Calculated properties

DD-PBE0 on HSE06 geometries run on bixbyite indium oxide, Ni atom occupying an In lattice site, charge -1, spin 1, on the In site with 6 O at a mean 2.18 Å, about S6 symmetry, nucleus: In with 6 O at 2.11 to 2.25 Å, 3.81 Å from the atom with the most spin, mean of 6 alike finished: C_Q(¹¹⁵In) = 136 MHz, spin density integrated over the atom's Voronoi cell = 0.002 electrons
hybrid DFT (HSE06) run on monoclinic IGZO (InGaZnO4) [P2/m, No. 10], Sn atom occupying an In lattice site complexed with the In vacancy, Ga and Zn ordered in rows, charge -1, spin 1/2, on the In site with 6 O at a mean 2.19 Å and the In site with 6 O at a mean 2.19 Å, about C1 symmetry, nucleus: In with 6 O at 2.13 to 2.22 Å, 5.06 Å from the atom with the most spin finished: C_Q(¹¹⁵In) = 153 MHz, electric field gradient asymmetry parameter = 0.78, spin density integrated over the atom's Voronoi cell = 0.000 electrons